First-principles data

| Crystal | Symmetry | System | Theory | Local magnetic moment on Cd [μB] | Trace of the relaxation volume tensor [Å3] | Nearest Cd–Si separation [angstrom] | Nearest Cd–Ti separation [angstrom] |
|---|---|---|---|---|---|---|---|
| pentatitanium trisilicide | P6₃/mcm | Cd_Ti, lowest-energy inequivalent site | r2SCAN | 0 | 3.7 | 2.62 | 3.04 |